## Ir(111) surface with a 1/4 ML (2×2) oxygen overlayer in fcc hollow sites, surface Ir atom (bonded to 9 Ir, and to C of the adsorbate; 1.1 Å below the adsorbate-free surface's top heavy atom) beside intact adsorbed RuCp2, coverage 0.98 per nm²
r²SCAN on r²SCAN+rVV10 geometries results
remark: partly dissociated, with a bond stretched by over 18%
Bader effective charge of iridium in the ground state: 0.07 e
atoms-in-molecules (AIM) charge on Ir with the core vacancy present and its charge counted: -0.09 e